First-principles data

Crystal, Symmetry, Theory, Result
wurtzite GeSi, P63mc, DFT (r2SCAN), density 3.93 g/cm³; energy above competing phases 28 meV/atom; cohesive energy 4.25 eV/atom
Fe4Ni2B3, I4/mcm, DFT (r2SCAN), density 7.70 g/cm³; cohesive energy 5.39 eV/atom; states at Fermi level 0.477 per eV per atom
cubic perovskite CsSrF3, -, DFT (r2SCAN), density 4.26 g/cm³; energy above competing phases 18 meV/atom; cohesive energy 4.69 eV/atom
K2CaMnCl6, R-3, r2SCAN+U, density 2.20 g/cm³; energy above competing phases 34 meV/atom